Q: What does r2SCAN+D3(BJ)-ATM give for SrRh2B2(0 1 0) (Fddd, no. 70) (7.0 Å slab)?
A: The D(E) averaged from about 0.2 eV below to about 0.2 eV above EF is 0.379 states/eV per atom.

Task: estimate the PBEsol result for a film with its surfaces parallel to the (001) planes of Hf2PtAu (ca. 13 Å thick, in the ordered crystal's own setting, outermost Hf sites occupied by Ti).
Answer: D(E) averaged from about 0.2 eV below to about 0.2 eV above EF 0.837 states/eV per atom, electron spin polarization in an energy window around EF 21.55 % and maximum site-projected spin moment 0.585 μ_B

Q: What does HSE06 give for WIr2Al8(0 0 1) (Immm, no. 71) (5.5 Å slab)?
A: The D(E) averaged from about 0.2 eV below to about 0.2 eV above EF is 0.434 states/eV per atom.

Task: estimate the PBEsol result for Mg5Pt2(0 0 1) (C2/c, no. 15) (11.2 Å slab).
Answer: D(E) averaged from about 0.2 eV below to about 0.2 eV above EF 0.409 states/eV per atom

Task: estimate the MS-PBEl result for SrCaAuAl (Amm2, no. 38).
Answer: D(E) averaged from about 0.2 eV below to about 0.2 eV above EF 0.803 states/eV per atom and Fermi-surface average of vF 4.447 10⁵ m/s

Q: What does vdW-DF2 give for a film with its surfaces parallel to the (101) planes of NbIr (~9 Å thick)?
A: The D(E) averaged from about 0.2 eV below to about 0.2 eV above EF is 0.879 states/eV per atom.

Q: What does r2SCAN give for a film with its surfaces parallel to the (100) planes of TaCo2Ni (thickness of about 9 Å, with substitution of the outermost Co by Cu)?
A: The D(E) averaged from about 0.2 eV below to about 0.2 eV above EF is 0.628 states/eV per atom, the electron spin polarization in an energy window around EF is -17.09 % and the maximum site-projected spin moment is 1.432 μ_B.

Task: estimate the PBEsol result for WFePt2 (I4/mmm, no. 139).
Answer: D(E) averaged from about 0.2 eV below to about 0.2 eV above EF 0.821 states/eV per atom, Fermi-surface average of vF 3.241 10⁵ m/s, electron spin polarization in an energy window around EF -24.92 %, Voigt–Reuss–Hill shear modulus 142.1 GPa, VRH Young's modulus 366.3 GPa and elastic stiffness coefficient c11 388.9 GPa

Q: What does HISS give for Co2PdNi2(1 1 0) (I4/mmm, no. 139) (7.2 Å slab)?
A: The D(E) averaged from about 0.2 eV below to about 0.2 eV above EF is 0.203 states/eV per atom, the electron spin polarization in an energy window around EF is -4.39 % and the maximum site-projected spin moment is 2.369 μ_B.

Task: estimate the PBEsol result for YCoRuGe2(1 0 0) (I-4m2, no. 119) (4.0 Å slab).
Answer: D(E) averaged from about 0.2 eV below to about 0.2 eV above EF 0.894 states/eV per atom and electron spin polarization in an energy window around EF -33.06 %

Task: estimate the PBEsol result for the (110) surface of Hf3Zr2C5 (I4/mmm) (4.6 Å film).
Answer: D(E) averaged from about 0.2 eV below to about 0.2 eV above EF 0.140 states/eV per atom

Q: What does PBEsol give for a (10-10) film of Ba2YS3 (about 14 Å thick (on the ordered crystal's own axes), with Ca for the outermost Ba)?
A: The D(E) averaged from about 0.2 eV below to about 0.2 eV above EF is 0.380 states/eV per atom.